{"compound": "Ge15C", "space_group": "P1, triclinic", "system": "neutral Ge vacancy defect (site 2 of 15), 32-atom cell, Ge-rich", "method": "HSE06", "remark": "doubtful: it includes the strain energy of another functional's geometry", "formation energy [eV]": 3.22}
{"compound": "Hf2ZrCo4Si4", "space_group": "Immm, orthorhombic", "system": "neutral Si-on-Co antisite defect, 33-atom cell, from the pure elements", "method": "vdW-DF-cx", "remark": "doubtful: it includes the strain energy of another functional's geometry", "formation energy [eV]": 0.59}
{"compound": "FeCo3Al2", "space_group": "P4/mmm, tetragonal", "system": "neutral Co vacancy defect (14-fold site), 24-atom cell, from the pure elements", "method": "PBEsol", "formation energy [eV]": 1.48}
{"compound": "ordered In0.75Ga0.25P0.5As0.5", "space_group": "P-4m2, tetragonal", "system": "neutral As vacancy defect (site 3 of 3), 32-atom cell, from the pure elements", "method": "LDA", "remark": "doubtful: it includes the strain energy of another functional's geometry", "formation energy [eV]": 2.47}
{"compound": "Ag4Sn3Se8", "space_group": "R-3m, rhombohedral", "system": "neutral Sn vacancy defect, 30-atom cell, from the pure elements", "method": "BEEF-vdW", "remark": "doubtful: it includes the strain energy of another functional's geometry", "formation energy [eV]": 1.76}
{"compound": "ordered Sc0.5In0.25Ga0.25N", "space_group": "R3m, rhombohedral", "system": "neutral In-on-Ga antisite defect, 32-atom cell, from the pure elements", "method": "LDA", "remark": "doubtful: it includes the strain energy of another functional's geometry", "formation energy [eV]": 0.60}
{"compound": "Fe6AlSn", "space_group": "P4/mmm, tetragonal", "system": "neutral Fe vacancy defect (next to 8 Fe), 32-atom cell, from the pure elements", "method": "PBEsol", "formation energy [eV]": 2.15}
{"compound": "TiHf4NbC6", "space_group": "P3m1, trigonal", "system": "neutral Nb-on-Ti antisite defect, 48-atom cell, from the pure elements", "method": "PBEsol", "formation energy [eV]": 0.11}